At the r2SCAN+rVV10//rev-vdW-DF2 level, atomic N adsorbed on Ru(0001) precovered with 9.8 CH per nm² (1.02 nm² cell) (remark: the same calculation in rev-vdW-DF2 missed its lab check on clean surfaces) shows a formation energy ΔEf with respect to gaseous NH3 and H2 of 0.45 eV and an adsorption energy penalty vs. the clean surface (positive = weaker binding) of 0.83 eV.
At the r2SCAN+rVV10//rev-vdW-DF2 level, AlBrI3* → AlI3* + Br* on the Al-terminated Al3Ta(110) surface (remark: this method puts whole depositions too far uphill; a bond is so stretched that an adsorbate may be little more than its pieces) shows a surface reaction energy ΔE, each adsorbate in its own cell of -0.72 eV.
At the rev-vdW-DF2 level, bond cleavage in Mo(NH3)F6* yielding Mo(NH3)F5* and F* on the Mo/N-terminated (001) facet of β-phase Mo2N (remark: this method puts whole depositions too far uphill) shows a surface reaction energy ΔE, each adsorbate in its own cell of -0.83 eV.
At the RPBE//r2SCAN+rVV10 level, the removal of one surface atom as Mo(g) on S/Mo(110) with 3.6 S atoms nm⁻² adsorbed on the originally clean surface (simulation cell with a 0.84 nm² cross-section parallel to the surface) (remark: not checked against measurements; an upper bound) shows a removal energy at the easiest site found, with any ligands taken from the surface of 6.65 eV.
According to a collision-limit estimate on r2SCAN-D4//PBE0-D3(BJ) with Lindemann falloff, the gas-phase reaction Ni(EtCp)2 → Ni(cyclo[C(CH2)CHCHCHCH])(EtCp) + CH3 (remark: not checked against measurements) has a log10(k_max / s⁻¹) at 300 °C in 100 Pa N2, with k_max an upper bound on the rate constant of -4.2.
According to r2SCAN+rVV10, the reaction MoCl5 → MoCl4* + Cl* at a full inhibitor layer of bis(dimethylamino)dimethylsilane (bound by SiMe2(NMe2)2 + H* → SiC4H12N* + C2H7N; 1.9 per nm²) on native-oxide model for ruthenium consisting of a disordered RuO2 layer on Ru(0001) with 3.8 OH per square nanometre (cell footprint 1.57 nm²) (remark: not checked against measurements; from a constrained structure, not a true saddle; one patch of a glass that a learned potential made; other bonds change too) has a transition-state energy relative to the separated reactants of -1.81 eV and a change in transition-state energy on inhibition, inhibited minus uninhibited, most favourable site on each surface of 0.44 eV.
According to B3LYP-D4/C-PCM, TS2 (GaCl2(H2O)-NH2 + HF, Ga–N cleavage, GaN cluster model, aq.) (3 further explicit waters, etchant at 1 mol/L, a path on which the metal first binds the new group; at this point: Ga-N breaks and H transfer) has a Ga–N distance to the leaving group of 2.910 angstrom and a magnitude of the imaginary wavenumber of 148 1/cm.
According to transition-state theory on rev-vdW-DF2//r2SCAN+rVV10, the reaction N-H* + MoO2Cl2 → N-MoO2Cl* + HCl at a full inhibitor layer of CF3C2H4SH (bound by CF3C2H4SH + NH2* → C3H4SF3* + NH3; 3.4 per nm²) on amorphous Si3N4 with 4.3 NH2 and 4.3 NH per nm² (1.16 nm² cell, gas at 10 Pa) (remark: not checked against measurements; an unconfirmed saddle; its edge-sharing tetrahedra may be unusually reactive; one patch of a glass that a learned potential made; the separated products may be too high; the slab has a lower form; with estimated vibrations) has a log10 of net reaction events per site per second at 250 °C, disregarding competing reactions of -11.4, a log10 of net reaction events per site per second at 400 °C, disregarding competing reactions of -8.9 and a log10 of net reaction events per site per second at 550 °C, disregarding competing reactions of -7.3.
At the rev-vdW-DF2 level, SiH2Cl adsorbed on Si-terminated CoSi2(111) precovered with 4.0 (Cp) per nm² (1.49 nm² of surface per periodic cell) (remark: this method missed its lab check on clean surfaces; the surface itself rearranges; the clean surface's cell may differ in width) shows an adsorption energy penalty vs. the clean surface (positive = weaker binding) of 0.45 eV.
At the PBEsol ΔSCF on r2SCAN+rVV10 geometries level, a C atom (in C5H7O2; bonded to O and 2 C; one of 2 alike) of reacted acetylacetone (enol) (split into C5H7O2 (on Zr) and H (on O)) on hydroxylated monoclinic ZrO2 (-111) facet with 4.5 μ-OH groups per nm² (0.75 nm⁻² coverage) (remark: not checked against measurements; other products may be lower; less sure, as electrons probably drifted into a level that the hole pulls down) shows a ΔBE(C 1s) vs. C bound to O and 2 C in Hacac(g), with bonds of 1.25, 1.43 and 1.50 Å to heavy atoms of -1.21 eV.
At the PBE0-D3(BJ)//ωB97X-D3(BJ) level, the gas-phase dissociative electron attachment e⁻ + IrClBr3 → IrClBr2 + Br⁻ (remark: not checked against measurements; a ground state's spin is unsure) shows a 0 K thermochemical threshold energy of -1.41 eV.
According to PBEsol ΔSCF on r2SCAN+rVV10 geometries, a C atom (in C9H17N2Zr; bonded to 3 H and N; one of 4 alike) of the adsorbed product of the step O-H* + ZrCp(NMe2)3 → O-Zr(C5H5)(NMe2)2* + HNMe2 on hydroxyl-covered hexagonal La2O3(0001) bearing 10.0 OH groups per square nanometer (0.83 nm⁻² coverage) (remark: its lab check passed, but had no case like this; one of several forms of this termination; the surface is metastable, as it has a lower form; the product may have lower forms; a little less sure, as it converged slowly) has a binding energy Eb of the carbon 1s level with respect to the vacuum level of the surface without adsorbates (calibrated to one measured line) of 289.05 eV.
According to r2SCAN molecular dynamics, the Si knock-on in SiGe [F-43m, #216] (primary knock-on atom with 4 bonds to Ge, initial kinetic energy 11.9 eV, directed along [-1 1 0.2], 43° from head-on with a bonded neighbor, aimed 0.5 Å wide of the Si atom 3.9 Å ahead, one 144-atom simulation at 0 K) has a displacement of the primary knock-on atom from its lattice site at 3.75 fs of 0.34 angstrom, a displacement of the primary knock-on atom from its lattice site at 5.03 fs of 0.45 angstrom, a displacement of the primary knock-on atom from its lattice site at 7.69 fs of 0.67 angstrom, a displacement of the primary knock-on atom from its lattice site at 12.07 fs of 1.00 angstrom, a displacement of the primary knock-on atom from its lattice site at 16.92 fs of 1.32 angstrom and a displacement of the primary knock-on atom from its lattice site at 25.26 fs of 1.83 angstrom.
At the HSE06 ΔSCF on r2SCAN+rVV10 geometries level, an O atom (in C12H15HfO; bonded to H and Hf; accepting 2 H bonds from O) of the adsorbed product of the step O-Hf(MeCp)2(OMe)* + H2O → O-Hf(MeCp)2(OH)* + MeOH (earlier: Hf(MeCp)2Me(OMe) binds at O-H and loses Me as CH4) on hydroxylated α-cristobalite SiO2(101) (single silanols, 4.9 OH/nm²) (0.61 nm⁻² coverage) (remark: its lab check passed, but had no case like this; the product may have lower forms) shows a binding energy Eb of the oxygen 1s level with respect to the vacuum level of the surface without adsorbates (calibrated to one measured line) of 537.41 eV and an O 1s relative binding energy (substrate line set to zero) of -0.54 eV.
At the ωB97X-D3(BJ) level, the ligand-exchange pathway from Co(CH2CHCH2)(CO)3 + BH3 to CoH(CO)3 + BH2CH2CHCH2 in the gas phase shows an entropy of the singlet transition state for step 1 of 2 relative to the separated reactants at 298 K and 1 bar of -153.8 J/(mol K) and a ZPE correction to the TS enthalpy relative to the isolated reactants (singlet surface, step 1 of 2) of 11.0 kJ mol⁻¹.
At the transition-state theory on r2SCAN+rVV10 level, the reaction [C4H9S]* + MoCl5 → Cl* + [C4H9S]MoCl4 at a full inhibitor layer of butanethiol (bound by BuSH → C4H9S* + H*; 5.1 per nm²) on bare C54-TiSi2(001) (1.57 nm² cell, gas at 10 Pa) (remark: not checked against measurements; each molecule is taken to wait as the bound ion; from a constrained structure, not a true saddle; other bonds change too; the adsorbed precursor is ionized, so this holds only at about one per cell; the slab has a lower form; with estimated vibrations) shows an activation energy of the reaction from the adsorbed state, from the local Arrhenius slope at 400 °C of 1.24 eV, a log10(ν / s⁻¹) of the reaction out of the adsorbed state at 400 °C of 10.7 and a log k (base 10, k in s⁻¹) for the surface reaction from the adsorbed state at 400 °C of 1.4.